First-principles data

When a Ti atom (bonded to 4 Cl, and to Ge of the surface) of intact adsorbed TiCl4 on clean Ge(100)-p(2×2) surface with asymmetric dimers (adsorbate coverage of 0.78 per nm²) is calculated with r2SCAN+rVV10, the minimum bond distance r_min(Ti–Cl) is 2.18 Å, the longest Ti–Cl bond length is 2.42 Å, the distance from adsorbate Ti to the bonded surface Ge atom is 2.60 Å and the height above the topmost non-hydrogen atom of the adsorbate-free surface is 1.7 Å.